gaseous AlMe2(PH3), name: dimethyl(phosphine)aluminium by binary-encounter-Bethe (BEB) theory on G0W0 levels//ωB97X-D3(BJ) (remark: not checked against measurements) => total electron ionization cross section at 50 eV 16.0 Å², total electron ionization cross section at 70 eV 16.0 Å², total electron ionization cross section at 100 eV 14.8 Å², total electron ionization cross section at 200 eV 11.0 Å², total electron ionization cross section at 500 eV 6.14 Å², total electron ionization cross section at 1000 eV 3.64 Å²
gaseous SiHMe2, name: hydridodimethylsilicon by binary-encounter-Bethe (BEB) theory on G0W0 levels//ωB97X-D3(BJ) (remark: not checked against measurements) => total electron ionization cross section at 50 eV 10.4 Å², total electron ionization cross section at 70 eV 10.6 Å², total electron ionization cross section at 100 eV 10.0 Å², total electron ionization cross section at 200 eV 7.59 Å², total electron ionization cross section at 500 eV 4.29 Å², total electron ionization cross section at 1000 eV 2.56 Å²
gaseous Rh(MeCp)(C4H6), name: (butadiene)(methylcyclopentadienyl)rhodium by binary-encounter-Bethe (BEB) theory on G0W0 levels//ωB97X-D3(BJ) (remark: not checked against measurements) => total electron ionization cross section at 50 eV 32.2 Å², total electron ionization cross section at 70 eV 33.6 Å², total electron ionization cross section at 100 eV 32.5 Å², total electron ionization cross section at 200 eV 25.6 Å², total electron ionization cross section at 500 eV 15.0 Å², total electron ionization cross section at 1000 eV 9.08 Å²
gaseous BCl2(NH3), name: amminedichloroboron by binary-encounter-Bethe (BEB) theory on G0W0 levels//ωB97X-D3(BJ) (remark: not checked against measurements) => total electron ionization cross section at 50 eV 12.5 Å², total electron ionization cross section at 70 eV 12.9 Å², total electron ionization cross section at 100 eV 12.2 Å², total electron ionization cross section at 200 eV 9.37 Å², total electron ionization cross section at 500 eV 5.35 Å², total electron ionization cross section at 1000 eV 3.21 Å²
gaseous BiO, name: bismuth monoxide by binary-encounter-Bethe (BEB) theory on G0W0 levels//ωB97X-D3(BJ) (remark: not checked against measurements) => total electron ionization cross section at 50 eV 6.63 Å², total electron ionization cross section at 70 eV 6.76 Å², total electron ionization cross section at 100 eV 6.41 Å², total electron ionization cross section at 200 eV 4.95 Å², total electron ionization cross section at 500 eV 2.85 Å², total electron ionization cross section at 1000 eV 1.71 Å²
gaseous MoO(NMe2)2, name: bis(dimethylamido)oxomolybdenum by binary-encounter-Bethe (BEB) theory on G0W0 levels//ωB97X-D3(BJ) (remark: not checked against measurements) => total electron ionization cross section at 50 eV 23.5 Å², total electron ionization cross section at 70 eV 24.8 Å², total electron ionization cross section at 100 eV 24.1 Å², total electron ionization cross section at 200 eV 19.3 Å², total electron ionization cross section at 500 eV 11.4 Å², total electron ionization cross section at 1000 eV 6.90 Å²
gaseous VCp2, name: bis(cyclopentadienyl)vanadium by binary-encounter-Bethe (BEB) theory on G0W0 levels//ωB97X-D3(BJ) (remark: not checked against measurements) => total electron ionization cross section at 50 eV 27.8 Å², total electron ionization cross section at 70 eV 29.1 Å², total electron ionization cross section at 100 eV 28.2 Å², total electron ionization cross section at 200 eV 22.3 Å², total electron ionization cross section at 500 eV 13.1 Å², total electron ionization cross section at 1000 eV 7.99 Å²
gaseous Hf(tBu)(OMe)3, name: (tert-butyl)trimethoxohafnium by binary-encounter-Bethe (BEB) theory on G0W0 levels//ωB97X-D3(BJ) (remark: not checked against measurements) => total electron ionization cross section at 50 eV 30.1 Å², total electron ionization cross section at 70 eV 32.0 Å², total electron ionization cross section at 100 eV 31.3 Å², total electron ionization cross section at 200 eV 25.1 Å², total electron ionization cross section at 500 eV 14.8 Å², total electron ionization cross section at 1000 eV 9.02 Å²
gaseous Ti(NMe2)(OH)2, name: (dimethylamido)dihydroxotitanium by binary-encounter-Bethe (BEB) theory on G0W0 levels//ωB97X-D3(BJ) (remark: not checked against measurements) => total electron ionization cross section at 50 eV 16.0 Å², total electron ionization cross section at 70 eV 17.1 Å², total electron ionization cross section at 100 eV 16.9 Å², total electron ionization cross section at 200 eV 13.8 Å², total electron ionization cross section at 500 eV 8.34 Å², total electron ionization cross section at 1000 eV 5.11 Å²
gaseous Ir(acac)(cod), name: (acetylacetonato)(1,5-cyclooctadiene)iridium by binary-encounter-Bethe (BEB) theory on G0W0 levels//ωB97X-D3(BJ) (remark: not checked against measurements) => total electron ionization cross section at 50 eV 45.0 Å², total electron ionization cross section at 70 eV 47.2 Å², total electron ionization cross section at 100 eV 45.7 Å², total electron ionization cross section at 200 eV 36.2 Å², total electron ionization cross section at 500 eV 21.3 Å², total electron ionization cross section at 1000 eV 12.9 Å²
gaseous HfI3, name: hafnium triiodide by binary-encounter-Bethe (BEB) theory on G0W0 levels//ωB97X-D3(BJ) (remark: not checked against measurements) => total electron ionization cross section at 50 eV 21.3 Å², total electron ionization cross section at 70 eV 20.8 Å², total electron ionization cross section at 100 eV 18.9 Å², total electron ionization cross section at 200 eV 13.7 Å², total electron ionization cross section at 500 eV 7.53 Å², total electron ionization cross section at 1000 eV 4.44 Å²
gaseous Cu(acac)(PMe3), name: (acetylacetonato)(trimethylphosphine)copper by binary-encounter-Bethe (BEB) theory on Hartree-Fock orbitals with an ωB97M-V threshold (remark: not checked against measurements; its ionization threshold is unsure) => total electron ionization cross section at 50 eV 25.4 Å², total electron ionization cross section at 70 eV 27.8 Å², total electron ionization cross section at 100 eV 28.0 Å², total electron ionization cross section at 200 eV 23.6 Å², total electron ionization cross section at 500 eV 14.7 Å², total electron ionization cross section at 1000 eV 9.16 Å²
gaseous Cu(OH)(iPr-amd), name: (N,N'-diisopropylacetamidinato)(hydroxo)copper by binary-encounter-Bethe (BEB) theory on G0W0 levels//ωB97X-D3(BJ) (remark: not checked against measurements) => total electron ionization cross section at 50 eV 27.8 Å², total electron ionization cross section at 70 eV 30.4 Å², total electron ionization cross section at 100 eV 30.6 Å², total electron ionization cross section at 200 eV 25.7 Å², total electron ionization cross section at 500 eV 16.0 Å², total electron ionization cross section at 1000 eV 9.92 Å²
gaseous Ir(MeCp)(CO)2, name: dicarbonyl(methylcyclopentadienyl)iridium by binary-encounter-Bethe (BEB) theory on G0W0 levels//ωB97X-D3(BJ) (remark: not checked against measurements) => total electron ionization cross section at 50 eV 25.7 Å², total electron ionization cross section at 70 eV 27.3 Å², total electron ionization cross section at 100 eV 26.8 Å², total electron ionization cross section at 200 eV 21.6 Å², total electron ionization cross section at 500 eV 12.9 Å², total electron ionization cross section at 1000 eV 7.87 Å²
gaseous B(OiPr)2, name: diisopropoxoboron by binary-encounter-Bethe (BEB) theory on G0W0 levels//ωB97X-D3(BJ) (remark: not checked against measurements) => total electron ionization cross section at 50 eV 20.8 Å², total electron ionization cross section at 70 eV 22.4 Å², total electron ionization cross section at 100 eV 22.0 Å², total electron ionization cross section at 200 eV 17.7 Å², total electron ionization cross section at 500 eV 10.5 Å², total electron ionization cross section at 1000 eV 6.37 Å²
gaseous IrCp(C2H4)(CO), name: carbonyl(cyclopentadienyl)(ethylene)iridium by binary-encounter-Bethe (BEB) theory on G0W0 levels//ωB97X-D3(BJ) (remark: not checked against measurements) => total electron ionization cross section at 50 eV 26.9 Å², total electron ionization cross section at 70 eV 28.2 Å², total electron ionization cross section at 100 eV 27.4 Å², total electron ionization cross section at 200 eV 21.8 Å², total electron ionization cross section at 500 eV 12.8 Å², total electron ionization cross section at 1000 eV 7.79 Å²
gaseous Pt(allyl)2, name: bis(allyl)platinum by binary-encounter-Bethe (BEB) theory on G0W0 levels//ωB97X-D3(BJ) (remark: not checked against measurements) => total electron ionization cross section at 50 eV 23.8 Å², total electron ionization cross section at 70 eV 24.7 Å², total electron ionization cross section at 100 eV 23.8 Å², total electron ionization cross section at 200 eV 18.7 Å², total electron ionization cross section at 500 eV 10.9 Å², total electron ionization cross section at 1000 eV 6.60 Å²
gaseous InMe(PH3), name: methyl(phosphine)indium by binary-encounter-Bethe (BEB) theory on G0W0 levels//ωB97X-D3(BJ) (remark: not checked against measurements) => total electron ionization cross section at 50 eV 13.6 Å², total electron ionization cross section at 70 eV 13.8 Å², total electron ionization cross section at 100 eV 13.0 Å², total electron ionization cross section at 200 eV 10.1 Å², total electron ionization cross section at 500 eV 5.88 Å², total electron ionization cross section at 1000 eV 3.57 Å²
gaseous Ir(acac)(chd), name: (acetylacetonato)(1,3-cyclohexadiene)iridium by binary-encounter-Bethe (BEB) theory on G0W0 levels//ωB97X-D3(BJ) (remark: not checked against measurements) => total electron ionization cross section at 50 eV 38.8 Å², total electron ionization cross section at 70 eV 40.8 Å², total electron ionization cross section at 100 eV 39.6 Å², total electron ionization cross section at 200 eV 31.5 Å², total electron ionization cross section at 500 eV 18.5 Å², total electron ionization cross section at 1000 eV 11.2 Å²
gaseous HfCp(NMe2)2, name: (cyclopentadienyl)bis(dimethylamido)hafnium by binary-encounter-Bethe (BEB) theory on G0W0 levels//ωB97X-D3(BJ) (remark: not checked against measurements) => total electron ionization cross section at 50 eV 34.6 Å², total electron ionization cross section at 70 eV 35.9 Å², total electron ionization cross section at 100 eV 34.5 Å², total electron ionization cross section at 200 eV 27.0 Å², total electron ionization cross section at 500 eV 15.6 Å², total electron ionization cross section at 1000 eV 9.44 Å²
gaseous IrCp(CO)(SMe2), name: carbonyl(cyclopentadienyl)(dimethyl sulfide)iridium by binary-encounter-Bethe (BEB) theory on G0W0 levels//ωB97X-D3(BJ) (remark: not checked against measurements) => total electron ionization cross section at 50 eV 33.0 Å², total electron ionization cross section at 70 eV 34.4 Å², total electron ionization cross section at 100 eV 33.1 Å², total electron ionization cross section at 200 eV 26.0 Å², total electron ionization cross section at 500 eV 15.2 Å², total electron ionization cross section at 1000 eV 9.19 Å²
gaseous Hf(MeCp)2(OMe), name: methoxobis(methylcyclopentadienyl)hafnium by binary-encounter-Bethe (BEB) theory on G0W0 levels//ωB97X-D3(BJ) (remark: not checked against measurements) => total electron ionization cross section at 50 eV 39.8 Å², total electron ionization cross section at 70 eV 41.4 Å², total electron ionization cross section at 100 eV 39.9 Å², total electron ionization cross section at 200 eV 31.3 Å², total electron ionization cross section at 500 eV 18.2 Å², total electron ionization cross section at 1000 eV 11.0 Å²
gaseous TeMe(NHMe), name: methyl(methylamido)tellurium by binary-encounter-Bethe (BEB) theory on G0W0 levels//ωB97X-D3(BJ) (remark: not checked against measurements) => total electron ionization cross section at 50 eV 14.4 Å², total electron ionization cross section at 70 eV 14.7 Å², total electron ionization cross section at 100 eV 13.8 Å², total electron ionization cross section at 200 eV 10.5 Å², total electron ionization cross section at 500 eV 5.98 Å², total electron ionization cross section at 1000 eV 3.58 Å²
gaseous Hf(allyl)(NMe2)3, name: (allyl)tris(dimethylamido)hafnium by binary-encounter-Bethe (BEB) theory on Hartree-Fock orbitals with an ωB97M-V threshold (remark: not checked against measurements) => total electron ionization cross section at 50 eV 33.0 Å², total electron ionization cross section at 70 eV 35.0 Å², total electron ionization cross section at 100 eV 34.2 Å², total electron ionization cross section at 200 eV 27.2 Å², total electron ionization cross section at 500 eV 16.0 Å², total electron ionization cross section at 1000 eV 9.67 Å²
gaseous MnMe(CO), name: carbonyl(methyl)manganese by binary-encounter-Bethe (BEB) theory on G0W0 levels//ωB97X-D3(BJ) (remark: not checked against measurements; a structure keeps a stray imaginary mode) => total electron ionization cross section at 50 eV 9.91 Å², total electron ionization cross section at 70 eV 10.6 Å², total electron ionization cross section at 100 eV 10.6 Å², total electron ionization cross section at 200 eV 8.88 Å², total electron ionization cross section at 500 eV 5.53 Å², total electron ionization cross section at 1000 eV 3.44 Å²
gaseous SiPh(OMe)2, name: dimethoxo(phenyl)silicon by binary-encounter-Bethe (BEB) theory on G0W0 levels//ωB97X-D3(BJ) (remark: not checked against measurements) => total electron ionization cross section at 50 eV 25.5 Å², total electron ionization cross section at 70 eV 27.0 Å², total electron ionization cross section at 100 eV 26.3 Å², total electron ionization cross section at 200 eV 20.9 Å², total electron ionization cross section at 500 eV 12.3 Å², total electron ionization cross section at 1000 eV 7.44 Å²